Mg1 Mo1 O4 in No. 14 was studied in r²SCAN, where its formation energy equals -2.42 eV per atom. Experiment gives Mg1 Mo1 O4 (C2/m) a formation enthalpy of -329.9 kcal/mol, or -2.384 eV/atom (298 K).
In2 O3 in No. 194 was studied in r²SCAN, where its formation energy equals -1.75 eV per atom. When In2 O3 (Ia-3) is measured, the formation enthalpy is -927.4 kJ/mol (298 K).
Cd3 Mg1 S2 Se1 Te1 in No. 6 was studied in MS1, where its formation energy equals -0.75 eV per atom.
Within r²SCAN, Mg6 S1 Se1 Te4 in No. 12 is found to have a formation energy of -1.13 eV per atom.
Al3 Os4 Si1 in No. 123 was studied in LDA (remark: doubtful: it includes the strain energy of another functional's geometry), where its formation energy equals -0.43 eV per atom.
Within MS2, Ge2 Hf2 Ni1 Pt1 in No. 115 (remark: doubtful: it includes the strain energy of another functional's geometry) is found to have a formation energy of -0.85 eV per atom.
Al2 Co2 Ti1 in No. 139 was studied in SCAN+rVV10 (remark: doubtful: it relaxed to a cell whose proportions differ from the given one's by over 8%), where its formation energy equals -0.39 eV per atom.
Within HSE, Ag1 Hf2 In1 in No. 123 is found to have a formation energy of -0.05 eV per atom.
In1 Mg1 Rh2 in No. 225 was studied in GGA-PBEsol, where its formation energy equals -0.52 eV per atom.
BaSrLuAsO6 in F-43m was studied in mBEEF, where its formation energy equals -2.85 eV per atom.
Ag1 Al1 Si1 Te4 in No. 82 was studied in LDA, where its formation energy equals -0.18 eV per atom.
Ga7 N3 Sb4 in No. 146 was studied in MS2 (remark: doubtful: it includes the strain energy of another functional's geometry), where its formation energy equals 0.00 eV per atom.
Within GGA-PBEsol, Ca1 La1 O6 Sr1 Ta1 in No. 8 is found to have a formation energy of -3.15 eV per atom.
Within r²SCAN, Ag1 Hg1 P1 Se4 in No. 7 is found to have a formation energy of -0.19 eV per atom.
Within vdW-DF3-opt2, Al3 As6 Ga2 In1 in No. 156 is found to have a formation energy of -0.36 eV per atom.
Al1 Ga1 P1 Sb1 in No. 115 was studied in LDA (remark: doubtful: it includes the strain energy of another functional's geometry), where its formation energy equals -0.25 eV per atom.
Within GGA-PBEsol, Be2 F5 Rb1 in No. 5 is found to have a formation energy of -3.19 eV per atom.
Within r²SCAN, Br3 Cl1 Ge2 Sc4 in No. 8 (remark: doubtful: it includes the strain energy of another functional's geometry) is found to have a formation energy of -1.65 eV per atom.
Hf1 Se6 Sn1 Zr1 in No. 149 was studied in r2SCAN+D3(BJ), where its formation energy equals -1.13 eV per atom.
Within r2SCAN+D3(BJ)-ATM, K1 Nb2 O6 Rb1 in No. 160 is found to have a formation energy of -2.77 eV per atom.
Zr6CO5 in P4/mmm was studied in TM, where its formation energy equals -2.29 eV per atom.
Within PET-OMat-S+D3(BJ) (machine-learned potential), Ag2 K1 Rb1 Se2 in No. 164 is found to have a formation energy of -0.67 eV per atom.
H1 Mg2 N1 in No. 166 was studied in PET-OMat-S (machine-learned potential), where its formation energy equals -0.54 eV per atom.
Within AM05, Ru3 V5 in No. 65 (remark: doubtful: it includes the strain energy of another functional's geometry) is found to have a formation energy of -0.29 eV per atom.
Ge1 Mn1 Rh1 Ti1 in No. 216 was studied in MACE-MPA-0 (machine-learned potential), where its formation energy equals -0.54 eV per atom.
Within r2SCAN+D3(BJ), Cs1 Rb7 Te4 in No. 6 (remark: doubtful: it includes the strain energy of another functional's geometry) is found to have a formation energy of -1.21 eV per atom.
Within BEEF-vdW, Mo2 Pt1 Rh1 in No. 25 is found to have a formation energy of -0.25 eV per atom.
Cu1 Ge2 La2 Ni1 in No. 187 was studied in PET-OMat-S (machine-learned potential), where its formation energy equals -0.69 eV per atom.
Al2 As2 In1 Sb1 in No. 8 was studied in r2SCAN+SOC, where its formation energy equals -0.40 eV per atom.
Within GGA-PBEsol, La4 N2 Se3 in No. 15 is found to have a formation energy of -1.88 eV per atom.
Al4 La1 Rh1 Si2 in No. 123 was studied in GGA-PBEsol, where its formation energy equals -0.66 eV per atom.
BaIrNiAg in R3m was studied in HSE, where its formation energy equals 0.09 eV per atom.